formula, symmetry, system, functional, remark, result
SnGeO4, Pmmm, +3% uniaxial strain along [100], r2SCAN meta-GGA, without LO-TO splitting, top zone-centre optical mode 859 1/cm
Zn₂La₂I, P6̄m2, -, DFT (PBEsol), -, enthalpy of formation -0.75 eV/atom
ZrY₂P₃, I4/mmm, under biaxial strain of +0.5% in the (001) plane, DFT (PBEsol), -, lowest q = 0 optical phonon frequency ν_opt (minus sign if imaginary) 103.6 1/cm
infinite-layer CuSrO₂, -, "+2.25% strain along [100], no Poisson relaxation", WC, -, density of states within about 0.2 eV of the Fermi energy 0.184 states/eV per atom; Fermi-surface average of vF 6.651 10⁵ m/s
ordered GaAs₀.₂Sb₀.₈, Imm2, -, r2SCAN meta-GGA, without LO-TO splitting, top zone-centre optical mode 248 1/cm
L21 InAu₂Lu, -, -, r2SCAN+SOC, -, enthalpy of formation -0.74 eV/atom
Cu₅Ca, F4̄3m, -, HSE06 hybrid DFT, doubtful: it includes the strain energy of another functional's geometry, enthalpy of formation -0.03 eV/atom
BiNa₂OF₅, I4mm, -, HSE06 hybrid DFT, -, lowest q = 0 optical phonon frequency ν_opt (minus sign if imaginary) -95.77 1/cm
LaPtAuIn, R3m, -, DFT (PBEsol), -, "bulk resistivity × MFP, directional mean 12.84 10⁻¹⁶ Ω m²; basal-plane ρλ 10.87 10⁻¹⁶ Ω m²; c-axis resistivity scaling figure of merit (ρ0λ) 20.18 10⁻¹⁶ Ω m²; Hill-averaged Poisson ratio 0.355; polycrystalline P-wave velocity 3.269 km s⁻¹; isotropic aggregate VS 1.552 km s⁻¹"
lithium aluminum disulfide, I4̄2d, -, PET-OMAD-S (machine-learned potential), -, enthalpy of formation -1.28 eV/atom
ordered In₀.₆Al₀.₄As, R3m, [0001] axis strained uniaxially by +4.5%, r2SCAN meta-GGA, -, ⟨ε⊥⟩ -0.878 %
In₄AuAg, P4/mmm, at the lattice parameters of NiAuIn₄, r2SCAN meta-GGA, -, mean nearest-neighbour distance 2.756 Å; mean distance between the silver site and the 8 closest atoms 2.755 Å
CdLiNaO₂, P3m1, under biaxial strain of +3% in the (112̄0) plane, r2SCAN+D4, -, strain energy 8.491 meV/atom; average in-plane stress (tensile positive) 3.580 GPa
Zr₆N₂O, P3̄1m, -, rMS-RPBEl, -, enthalpy of formation -1.33 eV/atom
Rh5Cu, P4/mmm, at 8 GPa, DFT (PBEsol), -, V/N 12.8 Å³ per atom
AlB2-type zirconium diboride, P6/mmm, -, DFT-LDA, without LO-TO splitting, top zone-centre optical mode 795 1/cm
NbAl, Pnma, -, r2SCAN meta-GGA, -, density of states within about 0.4 eV of the Fermi energy 0.519 states/eV per atom; maximum zone-centre phonon frequency ω_max of the modelled cell 351.4 1/cm
Mn2Fe4Al3In3, I4/mmm, -, TM, -, theoretical band-gap energy 0.00 eV
Fr2ZnTe2, Ibam, -, DD-PBE0, -, theoretical band-gap energy 2.93 eV
TiCd₆O₈, Fm3̄m, -, PBEsol+U, -, V/N 13.3 Å³ per atom
Ti4AuZn, P4/mmm, -, r2SCAN meta-GGA, -, c-axis resistivity scaling figure of merit (ρ0λ) 19.37 10⁻¹⁶ Ω m²
Al₂ZnPtSr, I4mm, -, HSEsol, -, density of states within about 0.2 eV of the Fermi energy 0.447 states/eV per atom; isotropic shear modulus μ (Hill approximation) 32.38 GPa; VRH Young's modulus 84.76 GPa; c11 104.4 GPa; c12 46.12 GPa; c13 63.14 GPa
CdRbSbF₆, P312, -, DFT-LDA, -, V/N 18.9 Å³ per atom
Al₃CoRu₂, Cmmm, -, DFT (PBEsol), -, V/N 12.6 Å³ per atom